Computed values

[DFT-PBEsol] RhCo3Al4 (space group P4/mmm), neutral Co vacancy (site 1 of 2), 32-atom cell (remark: doubtful): density of states within about 0.4 eV of the Fermi level = 0.447 states/eV per atom, spin polarisation near the Fermi level = 1.18 %, net spin moment of the cell = 0.479 μB
[DFT-HSE06] GaBiO4 (space group Cmmm, no. 65), (010) facet, 10.1 Å film: electron affinity = 7.4 eV
[r2SCAN+D3(BJ)-ATM] MgCdSTe (space group R3m, no. 160), (11-20) facet, 10.8 Å film: surface energy = 0.4 J/m2
[DFT-HSE06] BaCaCuAl (space group R3m, no. 160), neutral Ca-on-Ba antisite defect, 28-atom cell: density of states within about 0.4 eV of the Fermi level = 0.717 states/eV per atom
[HSE06+D3] FeC6Sn2N6 (space group P-3, no. 147), atomically thin sheet, 1 layer: cleavage energy = 0.2 J/m2
[DFT-PBEsol] V4WRu, (110) surface slab, about 8 Å thick, with Fe for the outermost Ru: mean distance to the nearest neighbour = 2.468 Å, height between the outermost atoms = 6.339 Å, distance from a replaced site to the nearest atom of the rest of the film = 2.312 Å
[optB88-vdW] ordered Ga0.375Al0.625P (space group R3m, no. 160), neutral vacancy on the Ga sublattice (site 1 of 3), 48-atom cell, from the pure elements (remark: doubtful: it includes the strain energy of another functional's geometry): defect formation energy = 4.3 eV
[MS1] TaRu5Si4, (101) surface slab, about 9 Å thick (on the ordered crystal's own axes): density of states within about 0.2 eV of the Fermi level = 0.451 states/eV per atom
[DFT-r2SCAN] BaZrO3 (barium zirconate) (space group I4/mcm, no. 140), Na substitutional on Zr, 1 in 8: net spin moment of the cell = 2.979 μB, largest spin moment on one atom = 0.388 μB
[DFT-r2SCAN] ordered GaAs0.125Sb0.875 (space group P2, no. 3), neutral Sb-on-Ga antisite defect (site 2 of 4), 32-atom cell, from the pure elements: defect formation energy = 2.2 eV
[MS0] Mo3AsP2 (space group R32, no. 155): density of states within about 0.4 eV of the Fermi level = 0.392 states/eV per atom, energy of mixing from MoP and MoAs in the P-6m2 structure = 15.83 meV/atom
[DFT-HSE06] HfZrBi (space group Pnma, no. 62), (010) facet, 7.8 Å film: calculated band gap = 0.0 eV
[DFT-PBEsol] ordered Mg0.5Zn0.5Te (space group I-42d, no. 122): energy of formation = -0.6 eV/atom
[DFT-HSE06] Fe2RhPd (space group P4/mmm, no. 123), Au substitutional on Pd, 1 in 8 (remark: doubtful: it includes the strain energy of another functional's geometry): substitution energy = 0.6 eV
[DFT-r2SCAN] In3As2P (space group Cmc21): volume = 28 Å³/atom
[DFT-r2SCAN] SrCaCr2O8 (space group C2/m, no. 12): hole mass (harmonic mean over directions) = 2.820 m_e, energy of mixing from CaCrO4 and SrCrO4 in the Imma structure = -0.706 meV/atom